DFT results

| compound | space group | system | method | remark | result |
|---|---|---|---|---|---|
| Sc4Hf3ZrN8 | R-3m | - | r2SCAN | - | density of states within about 0.4 eV of the Fermi level 0.223 states/eV per atom |
| trigonal Hf3Co2NiSi3 | P3m1 | (11-20) slab, film 5.9 angstroms in thickness | HSE06 | - | density of states within about 0.2 eV of the Fermi level 0.506 states/eV per atom |
| triclinic Zr8ZnN4 | P-1 | Zn_i (q = 0) defect, pure-element reservoirs, 26-atom supercell | HSE06 | doubtful: it includes the strain energy of another functional's geometry | defect formation energy 1.33 eV |
| tetragonal TaNbRu3Co3 | P-4m2 | - | MACE-MPA-0 (machine-learned potential) | - | elastic constant C44 138.8 GPa; Poisson's ratio (Hill average) 0.325 |
| hexagonal SnZnS2 | P6_3mc | O_S defect (4-fold site), dopant: O, 25% | HSE06 | - | calculated widest gap near the Fermi level 1.350 eV; calculated gap between filled and empty levels 1.350 eV |
| orthorhombic TaPtTe5 | Cmcm | H_i (q = 0) defect, 42-atom supercell | vdW-DF | - | density of states within about 0.4 eV of the Fermi level 0.277 states/eV per atom |
| orthorhombic Sc7As2Te2 | Imm2 | Te_i (q = 0) defect, pure-element reservoirs, 33-atom supercell | HSE06 | doubtful: it includes the strain energy of another functional's geometry | defect formation energy -0.33 eV |
| Mg2RuH6 | Fm-3m | neutral Ru vacancy, 72-atom cell, from the pure elements | HSE06 | doubtful: it includes the strain energy of another functional's geometry | defect formation energy 8.57 eV |